{"compound": "Zn3AuCa2", "space_group": "Fmmm, #69", "method": "r2SCAN", "states at the Fermi level [per eV per atom]": 0.46}
{"compound": "Al4NiBa", "space_group": "Cmcm, #63", "method": "r2SCAN", "states at the Fermi level [per eV per atom]": 0.35}
{"compound": "Fe4TiY", "space_group": "F-43m, #216", "method": "r2SCAN", "states at the Fermi level [per eV per atom]": 0.36}
{"compound": "Al2Ga2MgLa", "space_group": "P-3m1, #164", "method": "r2SCAN", "states at the Fermi level [per eV per atom]": 0.32}
{"compound": "YAuAl", "space_group": "Pnma", "method": "r2SCAN", "states at the Fermi level [per eV per atom]": 0.51}
{"compound": "ZrSb", "space_group": "P6_3/mmc, #194", "method": "r2SCAN+rVV10", "states at the Fermi level [per eV per atom]": 0.39}
{"compound": "SmNi2P2", "space_group": "I4/mmm", "method": "r2SCAN", "states at the Fermi level [per eV per atom]": 0.33}
{"compound": "Ni2Th3B2C3", "space_group": "I4/mmm, #139", "method": "r2SCAN", "states at the Fermi level [per eV per atom]": 0.44}